Within PBE, an antimony-on-silicon substitution (site 1 of 2) in orthorhombic ordered Ge0.25Si0.75O2 in Cmmm, #65 (1 out of 6) (remark: doubtful) is found to have a net spin moment of the cell of 0.249 μB and a largest spin moment on one atom of 0.080 μB.

Within PBEsol, a neutral vacant arsenic site (site 3 of 4) in trigonal Al6PAs4Sb in P3m1, #156 (48-atom supercell) (remark: doubtful) is found to have a net spin moment of the cell of 0.461 μB and a largest spin moment on one atom of 0.077 μB.

A neutral vacant nitrogen site (site 2 of 6) in monoclinic GaAl2N3 in Cm, #8 (36-atom supercell) was studied in PBEsol, where its net spin moment of the cell equals 1 μB and its largest spin moment on one atom equals 0.051 μB.

Se substituting for N in a sheet of BN (1 in 16) was studied in LDA, where its net spin moment of the cell equals 1 μB and its largest spin moment on one atom equals 0.245 μB.

Within RPBE, a lead-on-aluminum substitution (site 4 of 4) in monoclinic ordered Ga0.2Al0.8As in Cm, #8 (1 out of 20) (remark: doubtful: the moment doesn't fit the electron count, so bands are partly filled on this k-mesh) is found to have a net spin moment of the cell of 0.739 μB and a largest spin moment on one atom of 0.079 μB.

Ti substituting for Lu in LuH3O3 in P63 (1 in 4) was studied in r2SCAN, where its net spin moment of the cell equals 1 μB and its largest spin moment on one atom equals 0.922 μB.

A neutral As vacancy (site 3 of 5) in In4AlAs5 in Cm (30-atom cell) was studied in PBEsol+D3(BJ) (remark: doubtful), where its net spin moment of the cell equals 0.000 μB and its largest spin moment on one atom equals 0.000 μB.

A titanium-on-antimony substitution (site 3 of 3) in monoclinic BiSb3SeTe5 in Cm, #8 (1 out of 9) was studied in rev-vdW-DF2, where its net spin moment of the cell equals 0.996 μB and its largest spin moment on one atom equals 0.799 μB.

A neutral Se-on-Mo antisite in 2H-MoSe2 in P63/mmc (24-atom cell) was studied in LDA (remark: doubtful), where its net spin moment of the cell equals 0.428 μB and its largest spin moment on one atom equals 0.095 μB.

A sulfur-on-fluorine substitution in cubic elpasolite Cs2NaYF6 (8.33% S substitution) was studied in r2SCAN, where its net spin moment of the cell equals 0.999 μB and its largest spin moment on one atom equals 0.525 μB.

Within PBEsol, an arsenic-on-oxygen substitution in anatase-type SnO2 (1 out of 20) is found to have a net spin moment of the cell of 1 μB and a largest spin moment on one atom of 0.378 μB.

Within PBEsol, a strontium-on-potassium substitution in tetragonal K2PdCl4 in P4/mmm, #123 (+0.75% biaxial strain in the (001) plane, 1/8 doping) (remark: doubtful) is found to have a net spin moment of the cell of 0.351 μB and a largest spin moment on one atom of 0.049 μB.